First-principles data

With EAM (force field), we obtain for WPt4 (space group I4/m, No. 87) (-1.2% biaxial strain parallel to (110)) a volume per atom of 15.6 Å^3/atom. With MACE-MPA-0 (machine-learned potential), we obtain for Cs3Na3P2 (space group P3m1, No. 156) an elastic modulus C44 of 3.40 GPa, a polycrystalline Poisson's ratio ν (Hill average) of 0.259, a longitudinal sound velocity vl (polycrystalline) of 2.696 km s⁻¹, an aggregate shear-wave velocity VS of 1.537 km s⁻¹ and an elastic-constant Debye temperature TD of 149.5 K. Calculations on PbZn3S4 (space group R3m, No. 160) with DFT-PBEsol yield a harmonic average of the effective mass of holes over crystal directions of 0.585 m₀. With PET-OMat-S (machine-learned potential), we obtain for AgIn5 (space group Cmmm, No. 65) (remark: doubtful: it relaxed to a cell whose proportions differ from the given one's by over 8%) a K0 of 36 GPa. With PET-OMat-S (machine-learned potential), we obtain for Co2Pt5Ni3 (space group C2/m, No. 12) (+1.6% biaxial strain parallel to (001)) a strain-induced change in total energy of 6.435 meV per atom and a direction-averaged in-plane stress σip (positive for tension) of 4.744 GPa. Calculations on Sr2CdPBi (space group P2_1/m, No. 11) (in the unit cell of Sr2ZnPBi) with hybrid DFT (HSE06) yield a computed Eg (direct) of 0.690 eV. With DFT-PBEsol, we obtain for YNi2P2 (space group Fddd, No. 70) a volume per atom of 14.6 Å^3/atom. Calculations on Ir2As3N (space group P21) with DFT (r2SCAN) (remark: doubtful: the result may have an error that comes from the set-up or the analysis) yield an average distance from the As site to its first coordination shell of 2.329 Å. Calculations on Cu3Ga (space group Pm-3m, No. 221) with MACE-MPA-0 (machine-learned potential) yield a volume per atom of 12.7 Å^3/atom. With RPA@PBEsol, we obtain for MnCoGe (space group I4mm, No. 107) (remark: doubtful: it includes the strain energy of another functional's geometry) an enthalpy of formation of 0.04 eV/atom. Calculations on ZrNbC2 (space group P-3m1, No. 164) with PBEsol+SOC yield a computed electronic band gap of 0.00 eV. Calculations on CoAgInBi (space group Pmn21) (-0.75% uniaxial strain along [100]) with PET-OMat-S (machine-learned potential) yield a volume per atom of 21.1 Å^3/atom.